Calculated properties

When tetragonal MgHgGe2As4 (space group I-4, no. 82) is calculated with DFT-HSE06, the calculated E_g (direct) is 0.71 eV.